DFT results

[CCSD(T)//ωB97X-D3(BJ)] gaseous Mn(OH)2, name: dihydroxomanganese (remark: not checked against measurements; spin-contaminated): vertical ionization energy = 10.12 eV, EA_v = 0.57 eV, electron affinity (adiabatic) = 0.69 eV, anion vertical detachment energy = 0.82 eV
[r²SCAN-D4//ωB97X-D3(BJ)] gaseous Al(iPr)2, name: diisopropylaluminium (remark: not checked against measurements): vertical ionization energy = 6.69 eV, EA_v = 0.60 eV, electron affinity (adiabatic) = 0.93 eV, anion vertical detachment energy = 1.16 eV
[CCSD(T)//ωB97X-D3(BJ)] gaseous SO3, name: sulfur trioxide: vertical ionization energy = 12.89 eV, electron affinity (adiabatic) = 2.18 eV
[B2GP-PLYP-D3(BJ)//ωB97X-D3(BJ)] gaseous CrO2Cl2, name: dichlorodioxochromium (remark: not checked against measurements; the double hybrid and the other functionals disagree; spin-contaminated): vertical ionization energy = 14.96 eV, adiabatic ionization potential with rearrangement of the cation = 13.94 eV, EA_v = 1.69 eV, electron affinity (adiabatic) = 1.48 eV, anion vertical detachment energy = 1.48 eV
[r²SCAN-D4//ωB97X-D3(BJ)] gaseous Co(acac)2, name: bis(acetylacetonato)cobalt (remark: not checked against measurements): vertical ionization energy = 7.51 eV, IP_ad = 6.88 eV
[r²SCAN-D4//ωB97X-D3(BJ)] gaseous VOBr2, name: dibromooxovanadium (remark: not checked against measurements; the double hybrid and the other functionals disagree): vertical ionization energy = 9.52 eV
[ωB97M-V//ωB97X-D3(BJ)] gaseous WF2(OH), name: difluoro(hydroxo)tungsten (remark: not checked against measurements; a ground state's spin is unsure): vertical ionization energy = 8.52 eV, EA_v = 1.02 eV, electron affinity (adiabatic) = 1.09 eV
[CCSD(T)//ωB97X-D3(BJ)] gaseous GaH3(CO), name: carbonyltrihydridogallium (remark: not checked against measurements): vertical ionization energy = 10.82 eV, IP_ad = 9.85 eV, electron affinity (adiabatic) = 0.47 eV, anion vertical detachment energy = 1.36 eV